First-principles data

At the r²SCAN level, BeCd3S2Se2 (P3m1) shows a conduction-band effective mass of 0.17 m_0.
According to GGA-PBEsol, TiNbRu2 (Fm-3m) has an E_f of -0.45 eV atom⁻¹.
At the revPBE level, TaMnSe2Te2 (P-6m2, hexagonal) (remark: not the ground state) shows a DOS near EF (about ±0.2 eV) of 0.596 states/eV per atom, a degree of spin polarisation around EF of -1.09 % and a largest atomic spin magnetic moment of 3.028 μB.
At the GGA-PBEsol level, wurtzite ZnS (+0.8% [11-20] uniaxial strain) shows a strain-induced change in total energy of 0.317 meV per atom and a σ (uniaxial, tension positive) of 0.746 GPa.